DFT results

## PdAu (C2/m)
MS-PBEl results
calculated band gap: 0.00 eV

## Sc6Sn2C (P-3m1)
DFT (r2SCAN) results
calculated band gap: 0.00 eV

## KHIBr (P6₃mc)
HSEsol results
calculated band gap: 5.06 eV

## Al2TeS (R3m), on the lattice of Ga2TeS
hybrid DFT (HSE06) results
calculated band gap: 0.00 eV